| formula | case | method | remark | activation barrier (from the adsorbed state) [eV] | transition-state energy (relative to the separated reactants) [eV] |
|---|---|---|---|---|---|
| methylated a-SiO2 (SiOCH model) with 2.8 Si-CH3 and 1.4 OH per nm² | reaction O-H* + Hf(MeCp)2Me(OMe) → O-Hf(MeCp)2Me* + MeOH (Hf(MeCp)2Me(OMe) = methoxo(methyl)bis(methylcyclopentadienyl)hafnium), simulation cell cross-section 1.45 nm² | HSE06-D3(BJ)//r2SCAN+rVV10 | r2SCAN+rVV10 missed its lab check on barriers; one patch of a glass that a learned potential made; the slab may have a lower form | 0.57 | -0.64 |